Simulation summary

- monoclinic Sr4AgO6 (space group C2/c): DFT-HSE06 calculated minimum direct band gap 2.04 eV
- orthorhombic Zn4S3Cl2 (space group Cmc21): r²SCAN+rVV10 calculated minimum direct band gap 2.18 eV